Simulation summary

HSE12 predicts that the (100) surface plane of Ga<sub>6</sub>PAs<sub>5</sub> (C2) (11.9 Å thick) has a theoretical energy gap of 1.80 eV.
PBEsol+DMFT gives Mg substituting for Zn in ScCo4Zn (F-43m) (1 in 4) a largest local d moment surviving at long times in the paramagnet of 0.555 μ_B and a max. instantaneous d moment of 1.508 μ_B.
DFT (r2SCAN) predicts that Al4NPAs2 (I-42m) has a G<sub>H</sub> of 58.49 GPa, a Young's modulus (Voigt–Reuss–Hill average) of 147.3 GPa, a stiffness matrix element C11 of 156.0 GPa, a stiffness matrix element C12 of 75.74 GPa, a stiffness matrix element C13 of 76.31 GPa and a stiffness matrix element C33 of 148.3 GPa.
r2SCAN+SOC gives the (10-10) surface plane of YCuZn intermetallic (P-62m) (18.3 Å thick) a density of states within about 0.2 eV of the Fermi energy of 0.814 states/eV per atom.
r2SCAN+D3(BJ) gives O substituting for S in 1T-NbS2 (P-3m1) (1 in 18) a density of states within about 0.4 eV of the Fermi energy of 0.461 states/eV per atom.
DFT (PBEsol) predicts that neutral v<sub>O</sub> (site 1 of 2) in Sr<sub>2</sub>MnAsO<sub>6</sub> (I4/m) (40-atom host supercell, chemical potentials taken from the elemental phases) has a formation energy E<sub>f</sub> of 3.49 eV.
hybrid DFT (HSE06) predicts that a thin film exposing the (100) face of RuRh<sub>3</sub> intermetallic (thickness of about 8 Å, with substitution of the outermost Ru by Co) (remark: doubtful) has a vacuum work function of 4.64 eV.
BEEF-vdW gives neutral v<sub>In</sub> (site 2 of 5) in In<sub>5</sub>GaAs<sub>2</sub>Sb<sub>4</sub> (Pm) (24-atom host supercell, chemical potentials taken from the elemental phases) (remark: doubtful: it includes the strain energy of another functional's geometry) a formation energy E<sub>f</sub> of -0.12 eV.